According to N12-SX, the (110) surface of Hg2STe in I-42d (6.6 Å film) (remark: doubtful: it includes the strain energy of another functional's geometry) has a surface formation energy of 0.1 J/m^2.
According to r2SCAN, the Nb5Se4(101) surface in I4/m, No. 87 (9.7-Å-thick slab) has a surface formation energy of 1.3 J/m^2.
At the PET-OMat-S (machine-learned potential) level, the Ba3SrCa2(110) surface in P4/mmm, No. 123 (6.6-Å-thick slab) shows a surface formation energy of 0.2 J/m^2.
At the PET-MAD-S 1.6 (machine-learned potential) level, the YAgSSe(001) surface in P21, No. 4 (13.0-Å-thick slab) shows a surface formation energy of 0.6 J/m^2.
At the LDA level, the ordered Mg0.5Hg0.5Te(110) surface in I-42d, No. 122 (6.8-Å-thick slab) (remark: doubtful: it includes the strain energy of another functional's geometry) shows a surface formation energy of 0.3 J/m^2.
According to MACE-MPA-0 (machine-learned potential), the IrNi5(10-10) surface in P-62m, No. 189 (11.3-Å-thick slab) has a surface formation energy of 2.4 J/m^2.
According to PBEsol+D3(BJ), the (100) surface of AgCl in P42/mnm (10.6 Å film) (remark: doubtful: it includes the strain energy of another functional's geometry) has a surface formation energy of 0.1 J/m^2.
At the PBEsol level, the WFeIr2(100) surface in I4/mmm, No. 139 (7.7-Å-thick slab) shows a surface formation energy of 3.5 J/m^2.
According to r2SCAN+SOC, the (0001) surface of Al4HfZr2C6 in R-3m (16.3 Å film) (remark: doubtful: it includes the strain energy of another functional's geometry) has a surface formation energy of 1.2 J/m^2.
At the r2SCAN+rVV10 level, the (001) surface of WSi2O6 in C2/c (4.8 Å film) (remark: doubtful: it includes the strain energy of another functional's geometry) shows a surface formation energy of 1.6 J/m^2.
According to r2SCAN, the Sc2Ni2Zn(010) surface in Immm, No. 71 (10.2-Å-thick slab) has a surface formation energy of 1.9 J/m^2.
At the AM05 level, the (001) surface of Ag2Zn3Ga2 in C2/m (19.6 Å film) (remark: doubtful: it includes the strain energy of another functional's geometry) shows a surface formation energy of 0.9 J/m^2.
At the HSE06 level, the BaIrRhP2(100) surface in I-4m2, No. 119 (7.8-Å-thick slab) (remark: doubtful: it includes the strain energy of another functional's geometry) shows a surface formation energy of 0.9 J/m^2.
At the HSE06 level, the (010) surface of HfTiSi in Pnma (9.1 Å film) (remark: doubtful: it includes the strain energy of another functional's geometry) shows a surface formation energy of 2.3 J/m^2.
According to PBEsol+D3(BJ), the Rb2HOCl(100) surface in P21/m, No. 11 (12.5-Å-thick slab) (remark: doubtful: it includes the strain energy of another functional's geometry) has a surface formation energy of 0.3 J/m^2.
At the HSEsol level, the Y2AgSe(110) surface in Cmcm, No. 63 (7.8-Å-thick slab) (remark: doubtful: it includes the strain energy of another functional's geometry) shows a surface formation energy of 1.3 J/m^2.